First-principles data

We ran DFT-r2SCAN on an In atom (neighbours O at 2.08, 2.10, 2.13, 2.15 and 2.16 Å; nearest metal Zn at 2.94 Å; 4.05 Å from the defect) at interstitial H (charge 0; as H on metal; nearest metals Zn at 1.6 Å, In at 2.0 Å, Zn at 2.5 Å, Zn at 2.7 Å and Ga at 3.0 Å) in am-InGaZnO₄ (remark: a learned potential made the glass; the structure isn't a minimum in HSE06; this form is never the stable one in HSE06) and found that its net s spin on the atom (in its PAW sphere) is -0.001 electrons, its net p spin on the atom (in its PAW sphere) is 0.000 electrons and its net d spin on the atom (in its PAW sphere) is 0.001 electrons.